According to r2SCAN+rVV10, the reaction B-N + HBr → B-Br + H-N of one molecule with one B-N bond in a-BN with sp² hybridization (at one 1.48 Å bond picked as typical, with the attacked B bonded to 3 N, and the leaving N to 3 B at angles of 105° and 108° to the bond) (remark: this method missed its lab check on reaction energies; the glass is a bond-switching model) has a ΔG_rxn (25 °C, each gas at 1 bar) of 2.85 eV, a ΔG_rxn (400 °C, each gas at 1 bar) of 3.46 eV and a ΔG_rxn (900 °C, each gas at 1 bar) of 4.24 eV.
At the r2SCAN+rVV10 level, the reaction Se-Se + H2S → Se-SH + H-Se of one molecule with one Se-Se bond in amorphous GeSe2 (at one 2.34 Å bond picked for a low transition state and for a low product, with the attacked Se bonded to 1 Se and 1 Ge, and the leaving Se to 1 Se and 1 Ge at an angle of 101° to the bond) (remark: this method missed its lab check on reaction energies; a learned potential made the glass; counted from a lower form of the glass) shows a ΔG_rxn (25 °C, each gas at 1 bar) of 0.38 eV, a ΔG_rxn (400 °C, each gas at 1 bar) of 0.90 eV and a ΔG_rxn (900 °C, each gas at 1 bar) of 1.54 eV.
According to r2SCAN+rVV10, the reaction B-N + HBr → B-Br + H-N of one molecule with one B-N bond in H-containing amorphous SiBCN (8 at.% H, simulated as Si28B24N54C8H10) (at one 1.44 Å bond picked as typical, with the attacked B bonded to 2 N and 1 C, and the leaving N to 1 H and 2 B at angles of 104° and 114° to the bond) (remark: this method missed its lab check on reaction energies; the glass is a bond-switching model; this glass's gap and easiest reactions may be those of defects; the molecule splits at another bond first) has a ΔG_rxn (25 °C, each gas at 1 bar) of -0.08 eV, a ΔG_rxn (400 °C, each gas at 1 bar) of 0.49 eV and a ΔG_rxn (900 °C, each gas at 1 bar) of 1.23 eV.
At the r2SCAN+rVV10 level, the reaction Te-O + H2O → Te-OH + H-O of one molecule with one Te-O bond in vitreous TeO2 (at one 2.13 Å bond picked for a low transition state, with the attacked Te bonded to 4 O, and the leaving O to 2 Te at an angle of 112° to the bond) (remark: this method missed its lab check on reaction energies; a learned potential made the glass) shows a ΔG_rxn (25 °C, each gas at 1 bar) of -0.02 eV, a ΔG_rxn (400 °C, each gas at 1 bar) of 0.58 eV and a ΔG_rxn (900 °C, each gas at 1 bar) of 1.33 eV.
At the r2SCAN+rVV10 level, the reaction Si-O + H2S → Si-SH + H-O of one molecule with one Si-O bond in P2O5-SiO2 glass with an atomic ratio Si:P of 8:1 (model composition Si32P4O74) (at one 1.62 Å bond picked as typical, with the attacked Si bonded to 4 O, and the leaving O to 2 Si at an angle of 148° to the bond) (remark: this method missed its lab check on reaction energies; the glass is a bond-switching model) shows a ΔG_rxn (25 °C, each gas at 1 bar) of 2.01 eV, a ΔG_rxn (400 °C, each gas at 1 bar) of 2.64 eV and a ΔG_rxn (900 °C, each gas at 1 bar) of 3.44 eV.
At the r2SCAN+rVV10 level, the reaction Se-Se + H2O → Se-OH + H-Se of one molecule with one Se-Se bond in vitreous As2Se3 (at one 2.31 Å bond picked as typical, with the attacked Se bonded to 1 Se and 1 As, and the leaving Se to 1 Se and 1 As at an angle of 103° to the bond) (remark: this method missed its lab check on reaction energies; a learned potential made the glass) shows a ΔG_rxn (25 °C, each gas at 1 bar) of 1.39 eV, a ΔG_rxn (400 °C, each gas at 1 bar) of 1.93 eV and a ΔG_rxn (900 °C, each gas at 1 bar) of 2.60 eV.
According to r2SCAN+rVV10, the reaction In-O + H2 → In-H + H-O of one molecule with one In-O bond in vitreous InGaZnO4 (at one 2.26 Å bond picked as typical, with the attacked In bonded to 6 O, and the leaving O to 2 Zn and 2 In at angles of 90°, 99° and 132° to the bond) (remark: this method missed its lab check on reaction energies; a learned potential made the glass; other bonds change too; the search is unsure in glasses with a metal; reducing the cations instead may be far more favourable) has a ΔG_rxn (25 °C, each gas at 1 bar) of 1.66 eV, a ΔG_rxn (400 °C, each gas at 1 bar) of 2.15 eV and a ΔG_rxn (900 °C, each gas at 1 bar) of 2.82 eV.
According to r2SCAN+rVV10, the reaction Si-N + HCl → Si-Cl + H-N of one molecule with one Si-N bond in vitreous Si2N2O (at one 1.72 Å bond picked for a low transition state, with the attacked Si bonded to 1 O and 3 N, and the leaving N to 3 Si at angles of 87° and 122° to the bond) (remark: this method missed its lab check on reaction energies; a learned potential made the glass; the attacked bond doesn't fully break) has a ΔG_rxn (25 °C, each gas at 1 bar) of 0.72 eV, a ΔG_rxn (400 °C, each gas at 1 bar) of 1.32 eV and a ΔG_rxn (900 °C, each gas at 1 bar) of 2.09 eV.
At the r2SCAN+rVV10 level, the reaction Si-C + HBr → Si-Br + H-C of one molecule with one Si-C bond in amorphous Si-O-C network in which 9% of the atoms are C and none are H (model stoichiometry Si42C10O64) (at one 1.85 Å bond picked as typical, with the attacked Si bonded to 3 O and 1 C, and the leaving C to 4 Si at angles of 106°, 114° and 122° to the bond) (remark: this method missed its lab check on reaction energies; the glass is a bond-switching model) shows a ΔG_rxn (25 °C, each gas at 1 bar) of 0.48 eV, a ΔG_rxn (400 °C, each gas at 1 bar) of 1.08 eV and a ΔG_rxn (900 °C, each gas at 1 bar) of 1.85 eV.
At the r2SCAN+rVV10 level, the reaction Zn-O + HCl → Zn-Cl + H-O of one molecule with one Zn-O bond in vitreous Zn2SiO4 (at one 1.87 Å bond picked as typical, with the attacked Zn bonded to 4 O, and the leaving O to 1 Si and 2 Zn at angles of 111° and 127° to the bond) (remark: this method missed its lab check on reaction energies; a learned potential made the glass; other bonds change too; the search is unsure in glasses with a metal; the molecule falls apart with no barrier; the attacked bond doesn't fully break; includes a lasting rearrangement of the glass) shows a ΔG_rxn (25 °C, each gas at 1 bar) of 0.48 eV, a ΔG_rxn (400 °C, each gas at 1 bar) of 1.09 eV and a ΔG_rxn (900 °C, each gas at 1 bar) of 1.87 eV.
According to r2SCAN+rVV10, the reaction Si-O + H2S → Si-SH + H-O of one molecule with one Si-O bond in porous organosilica glass (SiCOH) with Me/Si = 2/3 (simulation cell: Si27C18O45H54) (at one 1.63 Å bond picked for a low product, with the attacked Si bonded to 3 O and 1 C, and the leaving O to 2 Si at an angle of 151° to the bond) (remark: this method missed its lab check on reaction energies; the glass is a bond-switching model) has a ΔG_rxn (25 °C, each gas at 1 bar) of 0.75 eV, a ΔG_rxn (400 °C, each gas at 1 bar) of 1.34 eV and a ΔG_rxn (900 °C, each gas at 1 bar) of 2.06 eV.
According to r2SCAN+rVV10, the reaction Nb-O + H2 → Nb-H + H-O of one molecule with one Nb-O bond in vitreous Nb2O5 (at one 2 Å bond picked as typical, with the attacked Nb bonded to 6 O, and the leaving O to 2 Nb at an angle of 163° to the bond) (remark: this method missed its lab check on reaction energies; a learned potential made the glass; other bonds change too; the search is unsure in glasses with a metal; reducing the cations instead may be far more favourable; the attacked bond doesn't fully break) has a ΔG_rxn (25 °C, each gas at 1 bar) of 1.70 eV, a ΔG_rxn (400 °C, each gas at 1 bar) of 2.20 eV and a ΔG_rxn (900 °C, each gas at 1 bar) of 2.86 eV.
At the r2SCAN+rVV10 level, the reaction Si-O + HBr → Si-Br + H-O of one molecule with one Si-O bond in FSG (SiOF) with 7 at.% F (modeled as Si36F8O68) (at one 1.62 Å bond picked for a low transition state, with the attacked Si bonded to 1 F and 3 O, and the leaving O to 2 Si at an angle of 122° to the bond) (remark: this method missed its lab check on reaction energies; the glass is a bond-switching model; the attacked bond doesn't fully break) shows a ΔG_rxn (25 °C, each gas at 1 bar) of 1.08 eV, a ΔG_rxn (400 °C, each gas at 1 bar) of 1.64 eV and a ΔG_rxn (900 °C, each gas at 1 bar) of 2.36 eV.
At the r2SCAN+rVV10 level, the reaction P-O + HBr → P-Br + H-O of one molecule with one P-O bond in borophosphosilicate glass (Si28B6P4O75, B:P:Si = 3:2:14) (at one 1.56 Å bond picked as typical, with the attacked P bonded to 4 O, and the leaving O to 1 P and 1 Si at an angle of 143° to the bond) (remark: this method missed its lab check on reaction energies; the glass is a bond-switching model; other bonds change too; includes a lasting rearrangement of the glass) shows a ΔG_rxn (25 °C, each gas at 1 bar) of 1.64 eV, a ΔG_rxn (400 °C, each gas at 1 bar) of 2.22 eV and a ΔG_rxn (900 °C, each gas at 1 bar) of 2.95 eV.
At the r2SCAN+rVV10 level, the reaction Al-O + NH3 → Al-NH2 + H-O of one molecule with one Al-O bond in vitreous LaAlO3 (at one 1.76 Å bond picked as typical, with the attacked Al bonded to 4 O, and the leaving O to 2 Al and 1 La at angles of 120° and 134° to the bond) (remark: this method missed its lab check on reaction energies; a learned potential made the glass; other bonds change too; the search is unsure in glasses with a metal; the attacked bond doesn't fully break) shows a ΔG_rxn (25 °C, each gas at 1 bar) of 1.83 eV, a ΔG_rxn (400 °C, each gas at 1 bar) of 2.49 eV and a ΔG_rxn (900 °C, each gas at 1 bar) of 3.32 eV.
According to r2SCAN+rVV10, the reaction Sn-O + HF → Sn-F + H-O of one molecule with one Sn-O bond in vitreous ZnSnO3 (at one 2.05 Å bond picked for a low transition state, with the attacked Sn bonded to 6 O, and the leaving O to 3 Sn at angles of 109° and 144° to the bond) (remark: this method missed its lab check on reaction energies; a learned potential made the glass; other bonds change too; the search is unsure in glasses with a metal; the attacked bond doesn't fully break; the energy may include a settling of the glass) has a ΔG_rxn (25 °C, each gas at 1 bar) of 0.36 eV, a ΔG_rxn (400 °C, each gas at 1 bar) of 0.93 eV and a ΔG_rxn (900 °C, each gas at 1 bar) of 1.67 eV.
At the r2SCAN+rVV10 level, the reaction In-O + CH3OH → In-OCH3 + H-O of one molecule with one In-O bond in vitreous In2O3 (at one 2.12 Å bond picked for a low product, with the attacked In bonded to 6 O, and the leaving O to 4 In at angles of 94°, 94° and 115° to the bond) (remark: this method missed its lab check on reaction energies; a learned potential made the glass; other bonds change too; the search is unsure in glasses with a metal; the molecule splits at another bond first; the attacked bond doesn't fully break) shows a ΔG_rxn (25 °C, each gas at 1 bar) of 1.04 eV, a ΔG_rxn (400 °C, each gas at 1 bar) of 1.78 eV and a ΔG_rxn (900 °C, each gas at 1 bar) of 2.72 eV.
At the r2SCAN+rVV10 level, the reaction Y-O + NH3 → Y-NH2 + H-O of one molecule with one Y-O bond in vitreous Y2O3 (at one 2.19 Å bond picked for a low transition state, with the attacked Y bonded to 6 O, and the leaving O to 3 Y at angles of 113° and 124° to the bond) (remark: this method missed its lab check on reaction energies; a learned potential made the glass; other bonds change too; the search is unsure in glasses with a metal; the attacked bond doesn't fully break; includes a lasting rearrangement of the glass) shows a ΔG_rxn (25 °C, each gas at 1 bar) of 0.05 eV, a ΔG_rxn (400 °C, each gas at 1 bar) of 0.64 eV and a ΔG_rxn (900 °C, each gas at 1 bar) of 1.37 eV.
At the r2SCAN+rVV10 level, the reaction Mg-O + H2 → Mg-H + H-O of one molecule with one Mg-O bond in vitreous MgSiO3 (at one 2.02 Å bond picked for a low product, with the attacked Mg bonded to 5 O, and the leaving O to 1 Si and 2 Mg at angles of 91° and 137° to the bond) (remark: this method missed its lab check on reaction energies; a learned potential made the glass; other bonds change too; the search is unsure in glasses with a metal; counted from a lower form of the glass) shows a ΔG_rxn (25 °C, each gas at 1 bar) of 1.15 eV, a ΔG_rxn (400 °C, each gas at 1 bar) of 1.66 eV and a ΔG_rxn (900 °C, each gas at 1 bar) of 2.34 eV.